r2SCAN+rVV10 with HSE06 band edges predicts that ZnO(11-20) on an AlInN<sub>2</sub>(100) [wurtzite (11-20)] substrate, fit 3 has a valence band offset ΔE<sub>v</sub> (positive if lower in AlInN<sub>2</sub>) of -0.757 eV and a conduction band offset ΔE<sub>c</sub> (positive if lower in AlInN<sub>2</sub>) of -0.751 eV. r2SCAN+rVV10 gives I-42m Cu2CdGeTe4(001) on I-4 ZnAl2Te4(100) a work of separation of 0.298 J/m^2, a closest atomic contact across the interface of 2.61 Å and a dipole potential step across the interface of 0.456 eV. r2SCAN+rVV10 predicts that CuAlSe<sub>2</sub>(101) with a BaNbO<sub>3</sub>(110) overlayer (remark: this method failed a lab check: work of separation) has a work of separation of 1.05 J/m^2. r2SCAN+rVV10 with HSE06 band edges predicts that Bi<sub>2</sub>O<sub>2</sub>Se(103) on a GaAs(110) substrate has a valence band offset ΔE<sub>v</sub> (positive if lower in GaAs) of -0.894 eV and a conduction band offset ΔE<sub>c</sub> (positive if lower in GaAs) of -1.25 eV.